Simulation summary

1. Y₂SeSF₂ (P2/c), 2 + 2 superlattice: DFT-HSE06 density ρ 4.444 g/cm³, mean nearest-neighbor separation 2.454 Å, cell parameter a 6.782 Å, unit-cell parameter b 7.939 Å, cell length c 9.461 Å, lattice angle β of the conventional cell 106.5 deg
2. AgAsS (Pnma): DFT-r2SCAN density ρ 5.087 g/cm³, mean nearest-neighbor separation 2.325 Å, cell parameter a 12.02 Å, unit-cell parameter b 3.866 Å, cell length c 6.034 Å, mean nearest-neighbour (NN) distance of silver for a coordination number of 4 2.556 Å
3. OsRuN₄ (Pmn2₁), 2 + 2 superlattice: DFT-r2SCAN density ρ 10.67 g/cm³, mean nearest-neighbor separation 1.595 Å, cell parameter a 2.693 Å, unit-cell parameter b 9.811 Å, cell length c 4.092 Å, mean nearest-neighbour (NN) distance of ruthenium for a coordination number of 6 2.088 Å
4. Ni₂TeSe₃S₃ (P3̄1m), 2 + 2 superlattice: DFT-PBEsol density ρ 5.939 g/cm³, mean nearest-neighbor separation 2.361 Å, cell parameter a 6.425 Å, cell length c 9.042 Å, mean nearest-neighbour (NN) distance of selenium for a coordination number of 2 2.456 Å, mean nearest-neighbour (NN) distance of sulfur for a coordination number of 2 2.239 Å